1. amorphous InGaZnO_x (In/Ga/Zn molar ratio 2/1/2), O atom (of a hydroxyl; neighbours Zn at 1.97 Å (which has 5 O), In at 2.25 Å (6 O); H at 0.983 Å; 0.98 Å from the defect) at interstitial H (charge +1; as a hydroxyl; nearest metals Ga at 2.3 Å, Zn at 2.5 Å, In at 2.5 Å, Ga at 2.6 Å and Zn at 2.9 Å), 1 eV broadening, energy scale calibrated to ZnO's measured peak: LAK with a full core hole on r2SCAN geometries (remark: such values missed their lab check; a learned potential made the glass) X-ray absorption onset E_onset at the O K edge (0.25 Mb criterion) 533.42 eV, O K-edge XAS centroid (528–548 eV) 539.29 eV, 1st peak energy in O K-XANES (of 2 peaks) 537.3 eV, O K-edge absorption peak energy (2nd of 2 peaks) 543.7 eV
2. amorphous InGaZnO_x (In/Ga/Zn molar ratio 1/3/2), O atom (neighbours Ga at 1.82 Å (which has 5 O), Zn at 1.91 Å (4 O), Zn at 2.07 Å (5 O)), defect-free, quenched sample 4, 1 eV broadening, energy scale calibrated to ZnO's measured peak: r2SCAN with half a core hole (remark: such values missed their lab check; a learned potential made the glass) X-ray absorption onset E_onset at the O K edge (0.25 Mb criterion) 532.17 eV, O K-edge XAS centroid (528–548 eV) 538.99 eV, 1st peak energy in O K-XANES (of 4 peaks) 534.6 eV, O K-edge absorption peak energy (2nd of 4 peaks) 537.0 eV, energy position of peak 3 of 4 in the O K-edge absorption spectrum 539.7 eV, energy of the 4th of 4 peaks in the oxygen K-edge X-ray absorption spectrum 546.2 eV
3. amorphous In-Ga oxide (In:Ga = 1:1), O atom (neighbours Ga at 1.81 Å (which has 4 O), In at 2.06 Å (6 O), In at 2.30 Å (6 O); 2.9 Å from the defect) at an O vacancy (charge 0; the missing O was bonded to 1 In and 2 Ga; nearest metals Ga at 1.6 Å, In at 2.2 Å, Ga at 3.1 Å, Ga at 3.7 Å and In at 3.8 Å), 1 eV broadening, energy scale calibrated to ZnO's measured peak: LAK with a full core hole on r2SCAN geometries (remark: such values missed their lab check; a learned potential made the glass) X-ray absorption onset E_onset at the O K edge (0.25 Mb criterion) 531.55 eV, O K-edge XAS centroid (528–548 eV) 537.98 eV, 1st peak energy in O K-XANES (of 3 peaks) 534.1 eV, O K-edge absorption peak energy (2nd of 3 peaks) 536.9 eV, energy position of peak 3 of 3 in the O K-edge absorption spectrum 545.3 eV
4. amorphous InGaZnO4 quenched at 270 K/ps, O atom (of a hydroxyl; neighbours Ga at 1.85 Å (which has 4 O), In at 2.21 Å (5 O); H at 0.967 Å; 0.97 Å from the defect) at interstitial H (charge +1; as a hydroxyl; nearest metals Ga at 2.5 Å, In at 2.7 Å, Zn at 3.0 Å, In at 3.2 Å and Ga at 3.6 Å), 1 eV broadening, energy scale calibrated to ZnO's measured peak: r2SCAN with a full core hole (remark: such values missed their lab check; a learned potential made the glass) X-ray absorption onset E_onset at the O K edge (0.25 Mb criterion) 533.78 eV, O K-edge XAS centroid (528–548 eV) 539.34 eV, 1st peak energy in O K-XANES (of 2 peaks) 536.4 eV, O K-edge absorption peak energy (2nd of 2 peaks) 538.2 eV
5. amorphous InGaZnO_x (In/Ga/Zn molar ratio 3/1/2), O atom (of a hydroxyl; neighbours Ga at 1.91 Å (which has 4 O), Zn at 1.92 Å (4 O); H at 0.988 Å; 0.99 Å from the defect) at interstitial H (charge +1; as a hydroxyl; nearest metals Zn at 2.2 Å, Ga at 2.5 Å, Ga at 2.8 Å, Zn at 2.8 Å and In at 3.0 Å), 1 eV broadening, energy scale calibrated to ZnO's measured peak: r2SCAN with half a core hole (remark: such values missed their lab check; a learned potential made the glass) X-ray absorption onset E_onset at the O K edge (0.25 Mb criterion) 533.76 eV, O K-edge XAS centroid (528–548 eV) 540.18 eV, 1st peak energy in O K-XANES (of 2 peaks) 539.0 eV, O K-edge absorption peak energy (2nd of 2 peaks) 543.5 eV
6. amorphous InGaZnO_x (In/Ga/Zn molar ratio 1/1/2), O atom (neighbours Zn at 1.98 Å (which has 3 O), In at 2.08 Å (6 O), In at 2.16 Å (6 O); 3.37 Å from the defect) at an O vacancy (charge 0; the missing O was bonded to 1 In and 2 Zn; nearest metals In at 1.8 Å, Zn at 1.8 Å, Zn at 2.2 Å, Zn at 2.8 Å and In at 3.4 Å), 1 eV broadening, energy scale calibrated to ZnO's measured peak: LAK with a full core hole on r2SCAN geometries (remark: such values missed their lab check; a learned potential made the glass) X-ray absorption onset E_onset at the O K edge (0.25 Mb criterion) 530.74 eV, O K-edge XAS centroid (528–548 eV) 538.16 eV, 1st peak energy in O K-XANES (of 3 peaks) 532.9 eV, O K-edge absorption peak energy (2nd of 3 peaks) 537.0 eV, energy position of peak 3 of 3 in the O K-edge absorption spectrum 539.8 eV
7. amorphous InGaZnO_x (In/Ga/Zn molar ratio 1/2/1), O atom (neighbours Ga at 2.00 Å (which has 5 O), Zn at 2.09 Å (4 O), Ga at 2.10 Å (5 O), In at 2.10 Å (5 O)), defect-free, quenched sample 1, 1 eV broadening, energy scale calibrated to ZnO's measured peak: LAK with a full core hole on r2SCAN geometries (remark: such values missed their lab check; a learned potential made the glass) X-ray absorption onset E_onset at the O K edge (0.25 Mb criterion) 531.67 eV, O K-edge XAS centroid (528–548 eV) 538.62 eV, 1st peak energy in O K-XANES (of 3 peaks) 534.0 eV, O K-edge absorption peak energy (2nd of 3 peaks) 536.1 eV, energy position of peak 3 of 3 in the O K-edge absorption spectrum 540.8 eV
8. amorphous In2O3, O atom (neighbours In at 2.08 Å (which has 5 O), In at 2.09 Å (6 O), In at 2.21 Å (5 O); 3.61 Å from the defect) at an O vacancy (charge 0; the missing O was bonded to 3 In; nearest metals In at 1.9 Å, In at 2.4 Å, In at 3.1 Å, In at 3.7 Å and In at 3.8 Å), 1 eV broadening, energy scale calibrated to ZnO's measured peak: r2SCAN with a full core hole (remark: such values missed their lab check; a learned potential made the glass; the structure isn't a minimum in HSE06; it may ionize in a larger cell; includes a lasting rearrangement of the glass) X-ray absorption onset E_onset at the O K edge (0.25 Mb criterion) 531.16 eV, O K-edge XAS centroid (528–548 eV) 538.22 eV, 1st peak energy in O K-XANES (of 3 peaks) 532.8 eV, O K-edge absorption peak energy (2nd of 3 peaks) 536.9 eV, energy position of peak 3 of 3 in the O K-edge absorption spectrum 540.2 eV
9. amorphous In-Ga-Zn oxide (In:Ga:Zn = 4:2:3), O atom (neighbours Zn at 1.97 Å (which has 5 O), In at 2.10 Å (6 O), Ga at 2.14 Å (5 O), In at 2.23 Å (6 O)), defect-free, quenched sample 2, 1 eV broadening, energy scale calibrated to ZnO's measured peak: r2SCAN with half a core hole (remark: such values missed their lab check; a learned potential made the glass) X-ray absorption onset E_onset at the O K edge (0.25 Mb criterion) 531.66 eV, O K-edge XAS centroid (528–548 eV) 538.59 eV, 1st peak energy in O K-XANES (of 2 peaks) 534.9 eV, O K-edge absorption peak energy (2nd of 2 peaks) 538.7 eV
10. amorphous Ga2O3, mean spectrum of 8 random O atoms, defect-free, quenched sample 1, 1 eV broadening, energy scale calibrated to ZnO's measured peak: r2SCAN with a full core hole (remark: such values missed their lab check; a learned potential made the glass) X-ray absorption onset E_onset at the O K edge (0.25 Mb criterion) 532.99 eV, O K-edge XAS centroid (528–548 eV) 539.00 eV, 1st peak energy in O K-XANES (of 2 peaks) 534.8 eV, O K-edge absorption peak energy (2nd of 2 peaks) 538.0 eV
11. amorphous In-Ga-Zn oxide (In:Ga:Zn = 3:1:1), O atom (neighbours Zn at 1.92 Å (which has 4 O), Zn at 1.94 Å (4 O), Zn at 1.96 Å (4 O), In at 2.17 Å (6 O); 2.98 Å from the defect) at an O vacancy (charge 0; the missing O was bonded to 2 In and 2 Zn; nearest metals In at 1.7 Å, Zn at 2.1 Å, In at 2.2 Å, Zn at 2.6 Å and Ga at 3.2 Å), 1 eV broadening, energy scale calibrated to ZnO's measured peak: r2SCAN with half a core hole (remark: such values missed their lab check; a learned potential made the glass) X-ray absorption onset E_onset at the O K edge (0.25 Mb criterion) 532.10 eV, O K-edge XAS centroid (528–548 eV) 538.86 eV, 1st peak energy in O K-XANES (of 2 peaks) 535.5 eV, O K-edge absorption peak energy (2nd of 2 peaks) 544.0 eV
12. amorphous oxide of In and Ga in the atomic ratio 3:1, O atom (neighbours Ga at 1.85 Å (which has 4 O), In at 2.19 Å (5 O), In at 2.21 Å (6 O), In at 2.34 Å (5 O)), defect-free, quenched sample 3, 1 eV broadening, energy scale calibrated to ZnO's measured peak: LAK with a full core hole on r2SCAN geometries (remark: such values missed their lab check; a learned potential made the glass) X-ray absorption onset E_onset at the O K edge (0.25 Mb criterion) 532.09 eV, O K-edge XAS centroid (528–548 eV) 538.34 eV, 1st peak energy in O K-XANES (of 2 peaks) 533.9 eV, O K-edge absorption peak energy (2nd of 2 peaks) 538.4 eV
13. amorphous InGaZnO_x (In/Ga/Zn molar ratio 1/1/4), O atom (neighbours Zn at 1.94 Å (which has 4 O), Zn at 1.96 Å (4 O), Zn at 1.97 Å (4 O), Zn at 2.05 Å (5 O)), defect-free, quenched sample 4, 1 eV broadening, energy scale calibrated to ZnO's measured peak: r2SCAN with half a core hole (remark: such values missed their lab check; a learned potential made the glass) X-ray absorption onset E_onset at the O K edge (0.25 Mb criterion) 531.87 eV, O K-edge XAS centroid (528–548 eV) 539.01 eV, 1st peak energy in O K-XANES (of 3 peaks) 535.3 eV, O K-edge absorption peak energy (2nd of 3 peaks) 539.1 eV, energy position of peak 3 of 3 in the O K-edge absorption spectrum 545.7 eV
14. amorphous In-Ga-Zn oxide (In:Ga:Zn = 2:1:1), O atom (neighbours Zn at 1.89 Å (which has 4 O), Zn at 1.96 Å (4 O), In at 2.09 Å (5 O), Zn at 2.19 Å (5 O); 2.5 Å from the defect) at an O vacancy (charge +2; the missing O was bonded to 3 In and 1 Zn; nearest metals In at 2.1 Å, In at 2.4 Å, Zn at 2.5 Å, In at 2.8 Å and Zn at 3.1 Å), 1 eV broadening, energy scale calibrated to ZnO's measured peak: r2SCAN with half a core hole (remark: such values missed their lab check; a learned potential made the glass; includes a lasting rearrangement of the glass) X-ray absorption onset E_onset at the O K edge (0.25 Mb criterion) 531.78 eV, O K-edge XAS centroid (528–548 eV) 538.93 eV, 1st peak energy in O K-XANES (of 5 peaks) 535.4 eV, O K-edge absorption peak energy (2nd of 5 peaks) 537.5 eV, energy position of peak 3 of 5 in the O K-edge absorption spectrum 540.3 eV, energy of the 4th of 5 peaks in the oxygen K-edge X-ray absorption spectrum 544.3 eV
15. amorphous InGaZnO_x (In/Ga/Zn molar ratio 10/1/1), O atom (neighbours In at 2.05 Å (which has 4 O), In at 2.05 Å (5 O), In at 2.07 Å (5 O)), defect-free, quenched sample 3, 1 eV broadening, energy scale calibrated to ZnO's measured peak: LAK with a full core hole on r2SCAN geometries (remark: such values missed their lab check; a learned potential made the glass) X-ray absorption onset E_onset at the O K edge (0.25 Mb criterion) 531.22 eV, O K-edge XAS centroid (528–548 eV) 538.12 eV, 1st peak energy in O K-XANES (of 3 peaks) 532.4 eV, O K-edge absorption peak energy (2nd of 3 peaks) 535.5 eV, energy position of peak 3 of 3 in the O K-edge absorption spectrum 538.8 eV
16. amorphous In-Zn oxide (In:Zn = 1:3), O atom (neighbours Zn at 1.98 Å (which has 4 O), In at 2.12 Å (5 O), In at 2.13 Å (5 O), In at 2.31 Å (6 O)), defect-free, quenched sample 2, 1 eV broadening, energy scale calibrated to ZnO's measured peak: r2SCAN with a full core hole (remark: such values missed their lab check; a learned potential made the glass) X-ray absorption onset E_onset at the O K edge (0.25 Mb criterion) 531.61 eV, O K-edge XAS centroid (528–548 eV) 538.65 eV, 1st peak energy in O K-XANES (of 4 peaks) 533.2 eV, O K-edge absorption peak energy (2nd of 4 peaks) 539.2 eV, energy position of peak 3 of 4 in the O K-edge absorption spectrum 542.1 eV, energy of the 4th of 4 peaks in the oxygen K-edge X-ray absorption spectrum 546.1 eV